Computed values

## Pm-3m KHgF3 (100)/Fm-3m CsH (100) interface
r²SCAN+rVV10 results
work of separation W_sep: 2.06 J/m²
smallest cross-interface atomic separation: 1.69 Å
interface dipole (ID): 2.82 eV

## Rh (111)/polar orthorhombic hafnia-type HfO2 (210)
r²SCAN+rVV10 results
interfacial distance: 1.86 Å